## hexagonal Ge<sub>2</sub>RuSn<sub>3</sub>Y<sub>3</sub> (space group P-62m, #189)
PBEsol+DMFT results
largest lasting magnetic moment of any d shell in the paramagnetic regime: 0.053 μB
largest unscreened (instantaneous) d-shell local moment: 1.436 μB
quasiparticle mass enhancement: 1.025

## tetragonal O<sub>5</sub>Ti<sub>4</sub> (space group I4/m, #87)
PBEsol+DMFT results
largest lasting magnetic moment of any d shell in the paramagnetic regime: 0.182 μB
largest unscreened (instantaneous) d-shell local moment: 1.435 μB
quasiparticle mass enhancement: 1.365

## orthorhombic Fe<sub>4</sub>Pd<sub>3</sub>Pt<sub>2</sub> (space group Imm2, #44)
PBEsol+DMFT results
largest lasting magnetic moment of any d shell in the paramagnetic regime: 2.782 μB
largest unscreened (instantaneous) d-shell local moment: 2.938 μB

## Mn4Pt4Ni (space group I4/mmm)
PBEsol+DMFT results
remark: not the ground state
largest lasting magnetic moment of any d shell in the paramagnetic regime: 3.689 μB
largest unscreened (instantaneous) d-shell local moment: 3.831 μB

## tetragonal CoPd<sub>2</sub>Ti (space group P4/mmm, #123)
PBEsol+DMFT results
largest lasting magnetic moment of any d shell in the paramagnetic regime: 0.687 μB
largest unscreened (instantaneous) d-shell local moment: 1.618 μB
quasiparticle mass enhancement: 1.921

## tetragonal Au<sub>3</sub>Mn<sub>2</sub> (space group I4/mmm, #139), +2% (001) biaxial strain
PBEsol+DMFT results
largest lasting magnetic moment of any d shell in the paramagnetic regime: 3.856 μB
largest unscreened (instantaneous) d-shell local moment: 3.946 μB

## YRu2NiGa4 (space group R-3m), on the lattice of YCo2NiGa4
PBEsol+DMFT results
largest lasting magnetic moment of any d shell in the paramagnetic regime: 0.048 μB
largest unscreened (instantaneous) d-shell local moment: 1.425 μB
quasiparticle mass enhancement: 1.110

## tetragonal CrFe<sub>5</sub>Pd<sub>2</sub> (space group I4/mmm, #139)
PBEsol+DMFT results
largest lasting magnetic moment of any d shell in the paramagnetic regime: 1.514 μB
largest unscreened (instantaneous) d-shell local moment: 2.274 μB
quasiparticle mass enhancement: 3.027